Calculated properties

the Y-Ru-In compound Y3Ru2In (P4/mmm, #123) was studied in hybrid DFT (HSE06) (remark: doubtful: it includes the strain energy of another functional's geometry), where its E_f equals -0.55 eV/atom.

Within SCAN+rVV10, ordered AtBr2.5Cl0.5 (Cm, #8) is found to have an E_f of -0.48 eV/atom.

lanthanum scandium titanium oxide (La2ScTiO6) (P2_1/c, #14) was studied in MACE-MPA-0 (machine-learned potential), where its E_f equals -3.53 eV/atom.

Within PET-OMat-S (machine-learned potential), Hf4FeSi (P4/mcc) is found to have an E_f of -0.43 eV/atom.

the Sc-Ni-Ga compound ScNiGa2 (Cmcm, #63) was studied in PET-OMat-S (machine-learned potential), where its E_f equals -0.63 eV/atom.

Mg4AlGa3Te4Se6 (Cm, #8) was studied in PET-OMAD-S+D3(BJ) (machine-learned potential), where its E_f equals -0.66 eV/atom.

NbV3Se8 (Imm2) was studied in r2SCAN+D3(BJ), where its E_f equals -0.87 eV/atom.

the Mn-Ir-Pt-Sn compound Mn4IrPt3Sn4 (P-43m, #215) was studied in DFT (r2SCAN), where its E_f equals -0.49 eV/atom.

Within mBEEF, magnesium palladium antimonide (Mg2Pd3Sb) (P-3m1, #164) (remark: doubtful: it includes the strain energy of another functional's geometry) is found to have an E_f of -0.78 eV/atom.

ZrPt6Zn5 (Cmmm) was studied in DFT (PBEsol), where its E_f equals -0.66 eV/atom.

Within DFT (r2SCAN), SnSiGe2Se8 (C2, #5) is found to have an E_f of -0.38 eV/atom.

Within PET-MAD-S 1.6 (machine-learned potential), TaNb2MoAs4 (P1) is found to have an E_f of -0.62 eV/atom.

manganese copper tin sulfide (MnCuSn2S6) (Pm, #6) was studied in r2SCAN+rVV10 (remark: doubtful: it includes the strain energy of another functional's geometry), where its E_f equals -0.52 eV/atom.

InSbSe2 (R-3m, #166) was studied in PET-OMAD-S (machine-learned potential), where its E_f equals -0.30 eV/atom.

lanthanum yttrium aluminum oxide (La4YAl3O12) (P-1, #2) was studied in DFT (PBEsol), where its E_f equals -3.42 eV/atom.

Within r2SCAN+rVV10, a 2D sheet of ordered WSe0.5Te1.5 (P2_1/m, #11) (number of layers: 1) is found to have an E_f of -0.12 eV/atom.

Within r2SCAN+D3(BJ)-ATM, indium telluride (In2Te5) (C2/m, #12) is found to have an E_f of -0.31 eV/atom. In the lab, In2Te5 (phase not stated) shows a formation enthalpy of -175.3 kJ/mol (298.15 K).

MoWRe2S4Te4 (Cm, #8) was studied in vdW-DF-cx (remark: doubtful: it includes the strain energy of another functional's geometry), where its E_f equals -0.45 eV/atom.

Ti12Ir2CuNi (Fm-3) was studied in SCAN+rVV10 (remark: doubtful: it includes the strain energy of another functional's geometry), where its E_f equals -0.44 eV/atom.

Within SevenNet-l3i5 (machine-learned potential), InSiO3 (P-31m) is found to have an E_f of -2.16 eV/atom.

Within DFT (PBEsol), Ag8P (I4/mmm) is found to have an E_f of 0.07 eV/atom.

Within DFT (LDA), Ca2PbBr6 (C2/m) (remark: doubtful: it includes the strain energy of another functional's geometry) is found to have an E_f of -1.99 eV/atom.

Within DFT (r2SCAN), BaMg2N2O8 (P-3, #147) is found to have an E_f of -1.44 eV/atom.

Within DFT (PBEsol), the Mg-Pd-Al compound Mg2PdAl (P6_3/mmc, #194) is found to have an E_f of -0.50 eV/atom.